Calculated properties

## α-quartz silicon dioxide, magnesium substituting for silicon paired with nitrogen substituting for oxygen, charge +1, spin 1, about C1 symmetry, nucleus: O with 1 N at 1.25 Å and 1 Si at 1.83 Å, 1.25 Å from the atom with the most spin
DD-PBE0 on HSE06 geometries results
a_iso(¹⁷O): -34.1 MHz
¹⁷O anisotropic hfi parameter (A∥ − a)/2: 21.8 MHz
nuclear quadrupole coupling constant of ¹⁷O: -11.3 MHz
spin-up minus spin-down electron count in the atom's Voronoi cell: 0.452 electrons

## monoclinic HfO2 (P21/c), Al on Hf's site next to N on O's site, charge -1, spin 1/2, on the O site with 3 Hf at a mean 2.08 Å, about C1 symmetry, nucleus: O with 1 Al at 1.85 Å and 2 Hf at 2.02 to 2.12 Å, 2.73 Å from the atom with the most spin
DD-PBE0 on HSE06 geometries results
remark: this charge is never the stable one
a_iso(¹⁷O): -6.46 MHz
¹⁷O anisotropic hfi parameter (A∥ − a)/2: -2.89 MHz
nuclear quadrupole coupling constant of ¹⁷O: -1.00 MHz
spin-up minus spin-down electron count in the atom's Voronoi cell: 0.016 electrons